Computed values

Y5Ir2Sb [I4/mcm, #140]; DFT-r2SCAN; average Bader volume of Y: 18.3 Å³; average Bader volume of Ir: 34.1 Å³; average Bader volume of Sb: 43.4 Å³
Sr2MnV2O8(OH) [P21]; r2SCAN+U; magnetisation μ0M: 0.25 T
LaMnNiC2 [I-4m2, #119]; DFT-r2SCAN; ρλ product along the least favorable axis: 16.4 ×10⁻¹⁶ Ω m²
Eu2YTaO6 [P21/c]; DFT-r2SCAN; conduction-band effective mass: 1.20 m_0
CaY5Zn6 [Cmmm]; DFT-r2SCAN; 11 component of the elastic stiffness tensor in Voigt notation: 116 GPa; 12 component of the elastic stiffness tensor in Voigt notation: 21.8 GPa; 13 component of the elastic stiffness tensor in Voigt notation: 44.0 GPa; 22 component of the elastic stiffness tensor in Voigt notation: 115 GPa; 23 component of the elastic stiffness tensor in Voigt notation: 43.4 GPa; 33 component of the elastic stiffness tensor in Voigt notation: 93.0 GPa
Ag2MnGeS4 [Pna2_1, #33]; DFT-r2SCAN; Ge–S nearest-neighbor distance: 2.23 Å; Mn–S nearest-neighbor distance: 2.40 Å; Ag–S nearest-neighbor distance: 2.51 Å
WMnRu2 [Fm-3m, #225]; DFT-r2SCAN; reflectance (λ = 450 nm): 65 %; reflectance (λ = 550 nm): 62 %; reflectance (λ = 633 nm): 60 %; reflectance (λ = 650 nm): 60 %
Ta5NbRu6 [Immm]; DFT-r2SCAN (remark: metallic, and in good metals electrons carry most of the heat); B/G: 2.80; longitudinal wave velocity: 5.26 km/s; shear-wave speed cs: 2.59 km/s; average acoustic velocity: 2.91 km/s; TD: 345 K; amorphous limit of the lattice thermal conductivity: 0.92 W/m·K
PbZnSn2Cl8 [P-1, #2]; r2SCAN+rVV10; conduction-band effective mass: 1.40 m_0
Hf6WBi2 [P-62m, #189]; DFT-r2SCAN; plasma frequency ωp: 2.24 eV; vF,rms: 2.77 ×10⁵ m/s; ρλ: 29.6 ×10⁻¹⁶ Ω m²; smallest principal plasma frequency: 1.80 eV; largest intraband plasma frequency: 2.93 eV; resistivity × MFP along the best axis: 18.1 ×10⁻¹⁶ Ω m²
La3ZnN3 [P4/mmm, #123]; DFT-r2SCAN; bulk modulus B: 113 GPa
TiPt4In [Cmcm]; DFT-r2SCAN; EFG Vzz (Ti): -1.67 ×10²¹ V/m²; EFG asymmetry parameter η at the Ti site: 0.87; magnitude of CQ(Ti): 9.96 MHz; highest ν_NQR(Ti): 1.96 MHz; EFG Vzz (In): -16.1 ×10²¹ V/m²; EFG asymmetry parameter η at the In site: 0.14